## Ba1 Nb2 O8 Pb2 in R3m
LDA results
remark: doubtful: it includes the strain energy of another functional's geometry
energy of mixing from Ba3Nb2O8 and Pb3Nb2O8 in the R-3m structure: 6.692 meV/atom

## Ba2 Nb2 O8 Pb1 in R-3m
MACE-MPA-0 (machine-learned potential) results
remark: doubtful: the cell and its end members may not have kept one structure
energy of mixing from Ba3Nb2O8 and Pb3Nb2O8 in the R-3m structure: 9.767 meV/atom